Formula & Space group & System & Theory & Ionisation energy [eV] \\
\hline
Al$_2$LiF$_7$ & C2/c & (100) surface & r2SCAN & 7.97 \\
cubic double perovskite NbAlSr$_2$O$_6$ & - & (311) surface & r2SCAN & 5.16 \\
Cu$_3$CsO$_2$ & P$\bar{3}$m1 & (0001) surface & r2SCAN & 2.10 \\
Al$_2$HgP$_4$Si (102) surface & I-42m & - & r2SCAN & 5.64 \\
PdZnO$_3$ & R3c & (11$\bar{2}$0) surface & r2SCAN+rVV10 & 6.73 \\
BaSbO$_3$ & Fm$\bar{3}$m & (111) surface & r2SCAN & 3.96 \\
GaHg$_2$CuTe$_4$ & P$\bar{4}$2m & (001) surface & r2SCAN+rVV10 & 4.91 \\
MoHg$_2$O$_4$ & C2/c & (010) surface & r2SCAN & 7.05 \\